Calculations on O-site C with added F close to the a-HfO2/a-In2O3 interface (6.4 Å into the amorphous In2O3 from interface 1) with HISS (remark: one site in one model; includes a wider rearrangement of the stack; a lower state of another sort isn't counted; an unsure charge correction; its depth differs with its charge; not checked against measurements) yield a detachment energy of fluorine as a free atom when the Fermi level lies at the valence band edge of amorphous In2O3 of 1.70 eV, a binding energy with respect to atomic F (positive = exothermic binding) at EF = EV + Eg/2 of amorphous In2O3 of 3.18 eV and a binding energy Eb referenced to an isolated F atom, positive for a bound state, for the Fermi level at the conduction band minimum of amorphous In2O3 of 4.66 eV.